Compound	Space group	Method	Result
titanium niobium aluminum carbide (Ti2Nb4Al3C3)	C2/c, #15	r²SCAN	per-atom electron population of the occupied Ti(3d) states 2.8; centroid of the occupied Ti 3d PDOS (E_F = 0) -2.38 eV; per-atom electron population of the occupied Nb(4d) states 4.1; centroid of the occupied Nb 4d PDOS (E_F = 0) -3.05 eV; per-atom electron population of the occupied Al(3p) states 2.2; centroid of the occupied Al 3p PDOS (E_F = 0) -2.82 eV
BaAsS2	P2_1/c, #14	r2SCAN+rVV10	bulk elastic modulus 34 GPa
V-Ni-Pt compound V2Ni5Pt2	P-1, #2	r²SCAN	total magnetic moment per atom 0.0 μB per atom
bismuth protactinium telluride (BiPaTe4)	P2/m, #10	HSE06	calculated lowest direct bandgap 1.59 eV; bandgap calculated with spin–orbit coupling (SOC) 1.20 eV; calculated SOC-corrected minimum direct gap 1.27 eV
Ag3CrO4Cl	P4/nmm, #129	r²SCAN	V_zz at the Cr nucleus -1.80 ×10²¹ V/m²; electric field gradient asymmetry η at the chromium nucleus 0.00; Cr quadrupolar coupling magnitude 6.51 MHz; max. NQR freq. (Cr) 3.26 MHz; V_zz at the Cl nucleus 0.36 ×10²¹ V/m²; electric field gradient asymmetry η at the chlorine nucleus 0.00
C12H14N2O5	P-1, #2	r2SCAN+rVV10	energy spacing of the two uppermost valence bands 0.05 eV
barium bismuth iron oxide (Ba2BiFeO5)	Cmc2_1, #36	r2SCAN+U shifted to the HSE06 gap	n_∞ 2.09; high-frequency dielectric constant 4.35; 589 nm refractive index 2.16; long-wavelength Δn 0.066; optical birefringence at 589 nm 0.078; Abbe number V_d 19
zinc nickel iridium oxide (Zn2NiIrO6)	P2_1/c, #14	r2SCAN+U	per-atom electron population of the occupied O(2p) states 5.1; occupied O 2p band centre relative to the VBM -3.61 eV
Ra2ThTiO6	Fm-3m	r²SCAN	distance between the nearest titanium and oxygen atoms 2.00 angstrom; distance between the nearest thorium and oxygen atoms 2.31 angstrom; distance between the nearest radium and oxygen atoms 3.04 angstrom
Pt-Ga-Sn compound Pt12Ga3Sn	P4/mmm, #123	r²SCAN	distance between the nearest platinum and gallium atoms 2.74 angstrom; shortest Pt–Pt bond length 2.75 angstrom; distance between the nearest platinum and tin atoms 2.78 angstrom
C5H13ClN2O	P2_1, #4	r²SCAN	r2SCAN E_g w/o SOC 5.57 eV
silver tantalum oxide (Ag3TaO4)	C2/c, #15	r²SCAN	average QTAIM atomic volume of Ag 18.8 Å^3; average QTAIM atomic volume of Ta 11.5 Å^3; average QTAIM atomic volume of O 14.0 Å^3
lanthanum scandium aluminum sulfide (La2ScAlS6)	P2_1/c, #14	r²SCAN	shear modulus G 38.9 GPa; elastic modulus (E) 101 GPa; Poisson's ratio 0.30; crystallographic density D_x 4.14 g/cm3; inverse volume compressibility 82.8 GPa; elastic anisotropy index Aᵁ 0.30
Ni3Mn2Ti(PO4)6	P1, #1	r2SCAN+U	average volume per atom 12 Å³/atom
Tb2Au2Sn	P4/mbm	r²SCAN	Tb 5d contribution to N(E_F) in states per eV per Tb atom 0.51; Au 5d contribution to N(E_F) in states per eV per Au atom 0.042; Sn 5s contribution to N(E_F) in states per eV per Sn atom 0.028; Sn 5p contribution to N(E_F) in states per eV per Sn atom 0.28
Rb4CuAgAs2	C2/m	r2SCAN+rVV10	valence-band hole effective mass at an angle of 4° to the reciprocal axis a* 2.5 m_e; hole mass along the b-axis 5.1 m_e; m_h at 4° to [001] 5.1 m_e